Simulation summary

* bare Cu(111) versus amorphous TiO2 with 4.1 OH per nm², initial uptake of dichlorobis(cyclopentadienyl)hafnium with no inhibitor, precursor at 10 Pa: transition-state theory on r²SCAN+rVV10 (no better than guessing on published processes) (remark: this method missed its lab check on sticking probabilities; first steps on ideal surfaces, not a film's selectivity; one patch of a glass that a learned potential made; the limits are for a further step that takes 1 s or no time; this approach missed its lab check on selectivity; uptake on Cu(111) may be too high; uptake on TiO2 may be too high) lower limit of log10 of the uptake rate on Cu(111) over that on TiO2 (150 °C) -3.1, lower limit of log10 of the uptake rate on Cu(111) over that on TiO2 (250 °C) -4.9, lower limit of log10 of the uptake rate on Cu(111) over that on TiO2 (350 °C) -5.3, upper limit of log10 of the uptake rate on Cu(111) over that on TiO2 (150 °C) 0.0, upper limit of log10 of the uptake rate on Cu(111) over that on TiO2 (250 °C) 0.5, upper limit of log10 of the uptake rate on Cu(111) over that on TiO2 (350 °C) 1.0